DFT results

amorphous Al2O3 with 7.2 OH per nm², Mo(CO)6 adsorbed on a full inhibitor layer of acetic acid (bound by AcOH + OH* → C2H3O2* + H2O; 5.4 per nm²), less one molecule per cell,, 1.11 nm² cell, gas at 10 Pa
functional: transition-state theory on r2SCAN+rVV10
remark: not checked against measurements; one patch of a glass that a learned potential made; the reference layer relaxed to a lower form; the slab has a lower form; with estimated vibrations
base-10 logarithm of the equilibrium fractional coverage of the intact adsorbate at 250 °C, without reactions: -6.2

amorphous HfO2 with 6.7 OH per 100 Å² of surface, HfI4 adsorbed on a full inhibitor layer of bis(dimethylamino)dimethylsilane (bound by SiMe2(NMe2)2 + H* → SiC4H12N* + C2H7N; 1.7 per nm²), 1.19 nm² cell, gas at 10 Pa
functional: transition-state theory on optB88-vdW//r2SCAN+rVV10
remark: not checked against measurements; one patch of a glass that a learned potential made; with estimated vibrations
base-10 logarithm of the equilibrium fractional coverage of the intact adsorbate at 250 °C, without reactions: -7.4

W (110), bare, WCl5 adsorbed on a full inhibitor layer of acetylacetone (enol) (bound by Hacac → C5H7O2* + ½ H2; 2.7 per nm²), 1.48 nm² cell, gas at 10 Pa
functional: transition-state theory on r2SCAN+rVV10
remark: not checked against measurements; the adsorbed precursor is ionized, so this holds only at about one per cell; with estimated vibrations
base-10 logarithm of the equilibrium fractional coverage of the intact adsorbate at 400 °C, without reactions: -5.9

amorphous TiO2 with 4.1 OH per 100 Å² of surface, Hf(NO3)4 adsorbed, 1.46 nm² cell, gas at 10 Pa
functional: transition-state theory on HSE06-D3(BJ)//r2SCAN+rVV10
remark: not checked against measurements; one patch of a glass that a learned potential made
base-10 logarithm of the equilibrium fractional coverage of the intact adsorbate at 250 °C, without reactions: -0.7

non-crystalline Si3N4 with 4.3 surface NH2 and 4.3 surface NH per square nanometer, H2 adsorbed on a full inhibitor layer of butanoic acid (bound by nPrCOOH + NH2* → C4H7O2* + NH3; 4.3 per nm²), 1.16 nm² cell, gas at 10 Pa
functional: transition-state theory on optB88-vdW//r2SCAN+rVV10
remark: r2SCAN+rVV10 missed its lab check on layers' densities and losses; one patch of a glass that a learned potential made; the slab has a lower form
base-10 logarithm of the equilibrium fractional coverage of the intact adsorbate at 250 °C, without reactions: -7.2

amorphous SiO2 with 4.1 OH per 100 Å² of surface, MoCl5 adsorbed on a full inhibitor layer of HCOOH (bound by HCOOH + OH* → CHO2* + H2O; 4.1 per nm²), 1.45 nm² cell, gas at 10 Pa
functional: transition-state theory on HSE06-D3(BJ)//r2SCAN+rVV10
remark: not checked against measurements; one patch of a glass that a learned potential made; the slab has a lower form; with estimated vibrations
base-10 logarithm of the equilibrium fractional coverage of the intact adsorbate at 400 °C, without reactions: -6.7

Cu (110), bare, tetrakis(dimethylamido)hafnium adsorbed on a full inhibitor layer of butanethiol (bound by BuSH → C4H9S* + ½ H2; 5.6 per nm²), 1.08 nm² cell, gas at 10 Pa
functional: transition-state theory on rev-vdW-DF2//r2SCAN+rVV10
remark: not checked against measurements; with estimated vibrations
base-10 logarithm of the equilibrium fractional coverage of the intact adsorbate at 250 °C, without reactions: -11.6

bare Mo(110), tetrakis(dimethylamido)hafnium adsorbed on a full inhibitor layer of aniline (bound by aniline → C6H6N* + ½ H2; 2.6 per nm²), less one molecule per cell,, 1.54 nm² cell, gas at 10 Pa
functional: transition-state theory on r2SCAN+rVV10
remark: not checked against measurements; with estimated vibrations
base-10 logarithm of the equilibrium fractional coverage of the intact adsorbate at 250 °C, without reactions: -5.4

bare TiN(100), phenol adsorbed, 1.16 nm² cell, gas at 10 Pa
functional: transition-state theory on r2SCAN+rVV10
remark: not checked against measurements
base-10 logarithm of the equilibrium fractional coverage of the intact adsorbate at 250 °C, without reactions: -2.9

Ru (0001), bare, RuO4 adsorbed on a full inhibitor layer of iodoethane (bound by EtI → C2H4* + I* + ½ H2; 2.5 per nm²), 1.57 nm² cell, gas at 10 Pa
functional: transition-state theory on optB88-vdW//r2SCAN+rVV10
remark: not checked against measurements; its electronic state is in doubt; the inhibitors move aside, over an unknown barrier; with estimated vibrations
base-10 logarithm of the equilibrium fractional coverage of the intact adsorbate at 250 °C, without reactions: 0.0

Si(100)-(2×1), with one H on each dimer atom, bis(cyclopentadienyl)ruthenium adsorbed, 1.18 nm² cell, gas at 10 Pa
functional: transition-state theory on rev-vdW-DF2//r2SCAN+rVV10
remark: not checked against measurements
base-10 logarithm of the equilibrium fractional coverage of the intact adsorbate at 250 °C, without reactions: -8.0